Computed values

crystal & symmetry & functional & result \\
\hline
CSn2Ti6 & Fm-3m & r2SCAN & density 6.08 g/cm³; energy above competing phases 22 meV/atom; cohesive energy 5.19 eV/atom; states at Fermi level 0.34 per eV per atom \\
Ag2GeO3 & P212121 & r2SCAN & density 6.49 g/cm³; energy above competing phases 18 meV/atom; cohesive energy 3.97 eV/atom \\